With GFN1-xTB (tight binding), we obtain for ZrTiS4 (space group P4/nbm, tetragonal) (started as Pban) a total energy with respect to the P4/nbm structure of 0.000 meV/atom.